crystal & system & theory & remark & result \\
\hline
Si(111):H (1 H per top Si) & etch step (*Si)2SiI2 + HI(g) → (*Si)SiI3 + *SiH (HI breaking the Si-Si back bond; once the site has reacted with 1 HI), cell area 1.15 nm² & r2SCAN+rVV10 & other bonds change too & ZPE correction to the activation energy from the adsorbed state 0.01 eV; zero-point correction to the barrier measured from the separated reactants 0.03 eV; zero-point term in the energy of reaction, referenced to the separated reactants 0.01 eV \\
otherwise H-saturated Ge(001)(2×1) & reaction GeH3SiH3(g) → GeH2SiH3* + H* (dissociative adsorption) at the two atoms of one dimer (bare Ge and bare Ge), 2.56 nm² supercell & r2SCAN+rVV10 & - & zero-point energy correction to the activation energy from the adsorbed state -0.04 eV; difference in zero-point energy between the transition state and the separated reactants -0.02 eV; ΔZPE_ads before reaction 0.02 eV; change in the product's energy relative to the separated reactants on including ZPE 0.03 eV \\
(101)-oriented alpha-cristobalite SiO2 with a silanol number of 4.9 OH/nm2 (all single silanols) & reaction O-Ta(NMe2)4* + H2 → O-TaH(NMe2)3* + HNMe2 (co-reactant's ligand exchange; following O-H* + Ta(NMe2)5 → O-Ta(NMe2)4* + HNMe2; the grafted Ta is bonded to one O of the surface), cell area 1.63 nm² & r2SCAN+rVV10 & - & zero-point energy correction to the activation barrier from the adsorbed state 0.07 eV; zero-point vibrational energy (ZPVE) correction to the transition state energy with respect to the isolated reactants 0.11 eV; ZPE correction to E_ads (before reaction) 0.04 eV; zero-point vibrational energy (ZPVE) correction to the energy of reaction, from separated reactants to separated products 0.20 eV \\
Si0.5Ge0.5(100) fully covered by OH–Si–Ge–H dimers, with the adsorbates on alternating sides of the row & etch step (*Ge)2(*GeH)Si(OH) + HF(g) + H2O(g) → (*Ge)(*GeH)SiF(OH) + *GeH + H2O(g) (HF breaking the Si-Ge back bond, with H2O as the proton's relay), fourfold-coordinated Si, initially 1.66 Å from O and 2.39/2.39/2.46 Å from its Ge neighbors, 2.39 Å bond dissociates, 1.22 nm² simulation cell & r2SCAN+rVV10 & one random arrangement of the alloy & ZPE correction to the activation energy from the adsorbed state -0.14 eV; zero-point correction to the barrier measured from the separated reactants 0.06 eV; ZPE contribution to E_coads of both molecules before reaction 0.20 eV; change in zero-point energy from isolated reactants to isolated products 0.05 eV \\
chlorinated α-Al2O3(0001) with 5.1 on-top Cl and 5.1 bridging OH per nm² & reaction O-H* + ZnEt2 → O-ZnEt* + C2H6 (first ligand exchange), 1.37 nm² supercell & r2SCAN+rVV10 & - & zero-point energy correction to the activation energy from the adsorbed state -0.14 eV; difference in zero-point energy between the transition state and the separated reactants -0.13 eV; ΔZPE_ads before reaction 0.01 eV; zero-point correction to ΔE_rxn, from the separated reactants to the separated products -0.03 eV \\
adsorbate-free GaAs(110) & reaction PH2C(CH3)3(g) → PHC(CH3)3* + H* (dissociative adsorption; PHC(CH3)3 goes to the Ga atom and H to the As atom) at two bonded surface atoms (bare Ga and bare As), 1.35 nm² supercell & r2SCAN+rVV10 & - & zero-point energy correction to the activation energy from the adsorbed state -0.12 eV; difference in zero-point energy between the transition state and the separated reactants -0.09 eV; ΔZPE_ads before reaction 0.03 eV; change in the product's energy relative to the separated reactants on including ZPE -0.02 eV \\
(001) surface of monoclinic HfO2, hydroxylated with 7.6 bridging OH per nm² & reaction O-H* + BCl3 → O-BCl2* + HCl (first ligand exchange), cell area 1.06 nm² & r2SCAN+rVV10 & - & zero-point energy correction to the activation barrier from the adsorbed state 0.00 eV; zero-point vibrational energy (ZPVE) correction to the transition state energy with respect to the isolated reactants 0.04 eV; ZPE correction to E_ads (before reaction) 0.04 eV; zero-point vibrational energy (ZPVE) correction to the energy of reaction, from separated reactants to separated products -0.09 eV \\